Calculated properties

BaCaAuTe3 (Cmcm) by r2SCAN+rVV10 → formation energy -1.3 eV/atom
CsKCuCl4 (P2_1/m, no. 11) by r2SCAN+U+rVV10 → ⟨V_Bader⟩(Cs) 37.5 Å^3, ⟨V_Bader⟩(K) 20.9 Å^3, ⟨V_Bader⟩(Cu) 12.4 Å^3, ⟨V_Bader⟩(Cl) 32.6 Å^3
Er2Pd2In (P4/mbm, no. 127) by r2SCAN meta-GGA → mean atomic volume 21 Å³/atom
CsCl-type MgAu by r2SCAN meta-GGA → elastic tensor component C11 112 GPa, elastic tensor component C12 82.6 GPa, elastic tensor component C44 57.1 GPa
Sr4Pt (Pm-3m, no. 221) by r2SCAN meta-GGA → absorption cross section per particle volume (C_abs/V) for a small sphere immersed in water, 400 to 700 nm 50 μm²/μm³, absorption cross section per particle volume (C_abs/V) for a small sphere immersed in water, 700 to 1350 nm 6.8 μm²/μm³
C12H12N2S2 (P2_1, no. 4) by r2SCAN+rVV10 → pressure coefficient of the band gap dE_g/dP -114 meV/GPa, calculated slope of Eg versus the natural logarithm of volume 1.25 eV, bulk modulus −V(∂P/∂V) 11.0 GPa
CaSnS3 (R-3) by r2SCAN meta-GGA → formation energy relative to the convex hull 66 meV per atom, crystal binding energy relative to isolated atoms 4.05 eV/atom, calculated density 3.53 g/cc, E_form (SOC) -1.210 eV/atom
Ta2Nb3Mo2 (R-3m, no. 166) by r2SCAN meta-GGA → spectral reflectance R(λ) at 450 nm 56 %, spectral reflectance R(λ) at 550 nm 57 %, spectral reflectance R(λ) at 633 nm 59 %, spectral reflectance R(λ) at 650 nm 60 %
HfBeSi (P6_3/mmc, no. 194) by r2SCAN meta-GGA → ε2^inter(0.5 eV) 63, ε2^inter(0.75 eV) 43, ε2^inter(1 eV) 32, ε2^inter(1.25 eV) 26, ε2^inter(1.5 eV) 23, ε2^inter(2 eV) 20
CsKPdH4 (I-4m2, no. 119) by r2SCAN shifted to the HSE06 gap → refractive index extrapolated to infinite wavelength 1.72, optical dielectric constant 2.95, n at 589 nm 1.77, long-wavelength birefringence 0.037, birefringence (λ = 589 nm) 0.026, νd 17
YBi(PO4)2 (I-4m2, no. 119) by r2SCAN meta-GGA → mean atomic volume 13 Å³/atom
Fe4Pd5Ag (P4/mmm, no. 123) by r2SCAN meta-GGA → ⟨q_Bader⟩(Fe) 0.61 e, ⟨q_Bader⟩(Pd) -0.50 e, ⟨q_Bader⟩(Ag) 0.08 e
NiCo3O8 (C2/m, no. 12) by r2SCAN+U → formation energy -0.8 eV/atom
LiCa2InCl6 (R3, no. 146) by r2SCAN+rVV10 shifted to the HSE06 gap → n⊥c (λ = 589 nm) 1.85, refractive index for 589 nm light polarised parallel to the c-axis 1.83
LuVO4 (Cmcm, no. 63) by r2SCAN meta-GGA → a-axis hole mass mh,a 0.85 m0, hole mass along the b-axis 3.7 m0, c-axis hole effective mass 12 m0
TeO2F2 (P4/mmm) by r2SCAN+rVV10 (remark: elastically unstable) → elastic tensor component C11 371 GPa, elastic tensor component C12 9.8 GPa, elastic tensor component C13 0.9 GPa, elastic tensor component C33 19.5 GPa, elastic tensor component C44 -1.0 GPa, elastic tensor component C66 54.3 GPa
MoNi6Cu (P4/mmm, no. 123) by r2SCAN meta-GGA (remark: metallic, and in good metals electrons carry most of the heat) → K/μ 2.35, longitudinal sound velocity vL 6.13 km s⁻¹, shear sound velocity 3.19 km s⁻¹, mean acoustic wave velocity 3.57 km s⁻¹, θ_Debye 476 K, minimal lattice thermal conductivity (k_min) 1.4 W/mK
Sc2TiZn (P4/mmm, no. 123) by r2SCAN meta-GGA → absorption cross section per particle volume (C_abs/V) for a small sphere immersed in water, 400 to 700 nm 19 μm²/μm³, absorption cross section per particle volume (C_abs/V) for a small sphere immersed in water, 700 to 1350 nm 6.0 μm²/μm³
BaRh4Sn6 (I-42m, no. 121) by r2SCAN meta-GGA → ε2^inter(0.5 eV) 21, ε2^inter(0.75 eV) 14, ε2^inter(1 eV) 13, ε2^inter(1.25 eV) 12, ε2^inter(1.5 eV) 18, ε2^inter(2 eV) 24
ZnFeO(PO4) (Cc, no. 9) by HSE06 hybrid DFT → calculated Eg (direct) 3.62 eV
SrAl2O4 (P6_122, no. 178) by r2SCAN meta-GGA → bulk modulus K 96 GPa
Y3Au2In (P4/mmm, no. 123) by r2SCAN meta-GGA → Y 4d PDOS at EF (states/eV/Y atom) 0.82, Au 5d PDOS at EF (states/eV/Au atom) 0.085, In 5s PDOS at EF (states/eV/In atom) 0.041, In 5p PDOS at EF (states/eV/In atom) 0.30
Fr2HBr (R-3m, no. 166) by r2SCAN + spin-orbit coupling → r2SCAN band gap with spin-orbit coupling 3.06 eV
CaMg4Ag2 (P4_2/mnm, no. 136) by r2SCAN meta-GGA → hyperbolic window width 0.00 eV, average interband dielectric loss factor ε″ over the 800–2500 nm band 40